Simulation summary

orthorhombic CaZnSi2 (space group #63); r²SCAN; E_form: -0.35 eV per atom
orthorhombic SeIBr2 (space group #44), wavelength: 633, thickness: 10; r²SCAN, from the optical spectrum; free-carrier plasma frequency ω_p: 3.49 eV
tetragonal Li3Pd2ZnGe2 (space group #115); r²SCAN; mean atomic volume: 13.9 Å³ per atom
BiBO3 (space group R-3c); r²SCAN; electron band mass: 0.89 m_0